crystal; case; theory; remark; vacuum level of the positively polarized surface relative to the negatively polarized surface [eV]
free-standing Hf0.5Zr0.5O2 slab (parent phase: polar orthorhombic Pca21, orientation: (001), cation layers: 6); polar axis c, Hf and Zr in alternate planes, with 2 NH3 taken up on each face per 26 Å² cell, faces named by its polarization as cut; r²SCAN on r²SCAN+rVV10 geometries; "not checked against measurements; the film left that phase as it relaxed, and what it became depends on the search; sensitive to the arrangement of H"; -0.01